First-principles data

Formula, Symmetry, Case, Method, Remark, Result
Hf3N2O3, "Cmcm, #63", "N vacancy, in the growth environment that most promotes this defect", r2SCAN with HSE06 band edges, further charges may be stable, ΔH_f (E_F = E_VBM + E_g/2) 1.88 eV
C3KN3O4, "C2/m, #12", H interstitial, r2SCAN with HSE06 band edges, -, no-phonon line energy for electron trapping by the defect in charge state +1 1.04 eV; relaxation energy for electron capture in charge state +1 0.53 eV; vertical emission energy for radiative electron capture by the +1 state 0.51 eV; free-to-bound emission linewidth at room temperature (electron capture in charge state +1) 0.50 eV
ordered Hg0.5Cd0.5O, "C2/m, #12", "(31-1) surface plane, O-terminated, with HgCd beneath, from the bulk band edges", DFT (r2SCAN), -, EA 4.5 eV
ordered CuIn0.5Ga0.5S2, "I-4, #82", "substitutional Mg on the In site, in the growth environment that most promotes this defect", r2SCAN with HSE06 band edges, -, defect formation energy at the valence band maximum (q = 0) 0.88 eV; defect formation energy at the valence band maximum (q = -1) 0.96 eV
orthorhombic InLaO3, -, "La antisite on the In site, in the growth environment that most promotes this defect", r2SCAN with HSE06 band edges, -, ΔH_f (E_F = E_VBM + E_g/2) 1.17 eV
F3Rh, "R-3c, #167", "substitutional Er on the Rh site, in the growth environment that most promotes this defect", r2SCAN with HSE06 band edges, -, ΔH_f (E_F = E_VBM + E_g/2) 0.98 eV
BaCu2O2, I41/amd, "N on O's site, in the growth that favours it most", r2SCAN with HSE06 band edges, -, defect formation energy at the valence band maximum (q = +1) 3.30 eV; defect formation energy at the valence band maximum (q = 0) 3.17 eV; defect formation energy at the valence band maximum (q = -1) 4.66 eV
chalcopyrite Ga0.5Al0.5N, -, N antisite on the Al site, hybrid DFT (HSE06), -, ε(-/2-) − E_v 4.07 eV; E_c − ε(-/2-) 0.16 eV